Simulation summary

## HfTiO [P2/m]
vdW-DF3-opt2 results
density of states within about 0.4 eV of the Fermi level: 0.366 states/eV per atom

## Ni5Al [Cmmm]
AM05 results
density of states within about 0.4 eV of the Fermi level: 1.291 states/eV per atom
spin polarisation near the Fermi level: -23.02 %
largest spin moment on one atom: 0.246 μB